Q: What does PBEsol+DMFT give for Ti$_4$CrN$_5$ (R-3m)?
A: The largest lasting moment of a d shell in the paramagnet is 1.784 μB and the largest instantaneous moment of a d shell is 2.363 μB.

Q: What does DFT (r2SCAN) give for H$_{\mathrm{i}}^{0}$ in Mg$_2$Ru$_2$P (C2/m) (30-site supercell, all Δμ = 0 relative to the elemental phases)?
A: The formation energy is 0.33 eV.

Task: estimate the DFT (r2SCAN) result for Ti$_4$TaGe$_3$ (C2/c).
Answer: lattice constant a 11.25 Å, lattice constant b 9.995 Å and lattice constant c 5.166 Å

Q: What does PBE0 give for scheelite-type ZrGeO$_4$?
A: The computed widest gap near the Fermi level is 6.609 eV and the computed gap between filled and empty levels is 6.609 eV.

Q: What does MACE-MPA-0 (machine-learned potential) give for O$_{\mathrm{i}}^{0}$ in YNbO$_4$ (P2/c) (24-site supercell, all Δμ = 0 relative to the elemental phases)?
A: The formation energy is 1.42 eV.

Task: estimate the BEEF-vdW result for N$_{\mathrm{i}}^{0}$ in Mn$_4$GeS$_8$ (R-3m) (26-site supercell, all Δμ = 0 relative to the elemental phases) (remark: doubtful: it includes the strain energy of another functional's geometry).
Answer: formation energy 2.68 eV

Q: What does DFT-PBEsol give for the (100) surface of HfCoSi (P4/nmm) (7.4 Å film)?
A: The density of states within about 0.2 eV of the Fermi level is 0.732 states/eV per atom.

Q: What does DFT (r2SCAN) give for the (100) surface of Ga3NPSb (Imm2) (7.3 Å film)?
A: The mean distance to the nearest neighbour is 2.192 Å, the distance between the film's outermost nuclei is 6.122 Å and the shortest distance between two atoms is 1.910 Å.